Computed values

formula	space group	method	volume-specific absorption cross-section σ_abs/V of a small sphere in H₂O (400–700 nm) [μm²/μm³]	volume-specific absorption cross-section σ_abs/V of a small sphere in H₂O (700–1350 nm) [μm²/μm³]
Sc6SnBi2Te3	C2/m	r2SCAN+rVV10	14	6.8